Calculated properties

spinel Sn3N4 (Fd-3m) was studied in r2SCAN, where its elastic shear modulus equals 107 GPa and its elastic modulus equals 270 GPa. In the lab, Sn3N4 (Fd-3m) shows a shear modulus of 64 GPa (γ, spinel, nanoindentation). Within r2SCAN, HfTiFe4 (F-43m) is found to have an elastic shear modulus of 93 GPa and an elastic modulus of 232 GPa. Within r²SCAN+rVV10, tetragonal potassium mercury tin telluride (K2HgSnTe4) (I-42m) is found to have an elastic shear modulus of 13 GPa and an elastic modulus of 32 GPa. Within r2SCAN, trigonal lanthanum aluminum silicide (LaAlSi2) (P3m1) is found to have an elastic shear modulus of 45 GPa and an elastic modulus of 113 GPa. Within r2SCAN, hexagonal As2BeMn6Nb6Si3 (P-6) is found to have an elastic shear modulus of 101 GPa and an elastic modulus of 250 GPa. Within LDA, orthorhombic lithium iron nitride (Li3FeN2) (Ibam) is found to have an elastic shear modulus of 88 GPa and an elastic modulus of 209 GPa. hexagonal C2Hf2NTa (P6_3/mmc) was studied in r2SCAN, where its elastic shear modulus equals 209 GPa and its elastic modulus equals 503 GPa. Within r2SCAN, tetragonal zinc tin phosphide (ZnSnP2) (P-42c) is found to have an elastic shear modulus of 44 GPa and an elastic modulus of 110 GPa. rhombohedral magnesium platinum telluride (Mg2PtTe) (R-3m) was studied in r2SCAN, where its elastic shear modulus equals 19 GPa and its elastic modulus equals 53 GPa. Within r2SCAN, tetragonal osmium vanadium oxide (OsV2O6) (P-42_1m) is found to have an elastic shear modulus of 111 GPa and an elastic modulus of 291 GPa. Within r²SCAN+rVV10, antiperovskite Ba3OSn (Pm-3m) is found to have an elastic shear modulus of 29 GPa and an elastic modulus of 71 GPa. orthorhombic B2BeC2 (Pmmn) was studied in r²SCAN+rVV10, where its elastic shear modulus equals 164 GPa and its elastic modulus equals 389 GPa. hexagonal barium silver arsenide (BaAgAs) (P6_3/mmc) was studied in r²SCAN+rVV10, where its elastic shear modulus equals 34 GPa and its elastic modulus equals 85 GPa. Within r2SCAN, cubic intermetallic MgCo2Sn (Fm-3m) is found to have an elastic shear modulus of 83 GPa and an elastic modulus of 194 GPa. Within r²SCAN+rVV10, TiGeO3 (R-3) is found to have an elastic shear modulus of 29 GPa and an elastic modulus of 73 GPa. cubic F6K2Si (Fm-3m) was studied in r²SCAN+rVV10, where its elastic shear modulus equals 13 GPa and its elastic modulus equals 35 GPa. Sc2Fe3Ru (P63/mmc) was studied in PBEsol, where its elastic shear modulus equals 65 GPa and its elastic modulus equals 173 GPa. Within PBEsol, Zr2Mn3Ga (P63/mmc) is found to have an elastic shear modulus of 80 GPa and an elastic modulus of 210 GPa. Within r²SCAN+U+rVV10, monoclinic iron tantalum oxide (FeTaO4) (P2/c) is found to have an elastic shear modulus of 51 GPa and an elastic modulus of 127 GPa. cubic titanium silicide (Ti3Si) (Pm-3n) was studied in r2SCAN, where its elastic shear modulus equals 66 GPa and its elastic modulus equals 169 GPa. Within r2SCAN, orthorhombic copper vanadium oxide (CuV8O20) (Pmm2) is found to have an elastic shear modulus of 27 GPa and an elastic modulus of 69 GPa. hexagonal iron rhodium oxide (FeRhO3) (P6_3/mmc) was studied in r²SCAN+U, where its elastic shear modulus equals 88 GPa and its elastic modulus equals 233 GPa. cubic AsCu3Te4 (P-43m) was studied in r²SCAN+rVV10, where its elastic shear modulus equals 18 GPa and its elastic modulus equals 48 GPa. triclinic vanadium molybdenum oxide (VMo2O5) (P-1) was studied in r²SCAN+U, where its elastic shear modulus equals 71 GPa and its elastic modulus equals 188 GPa.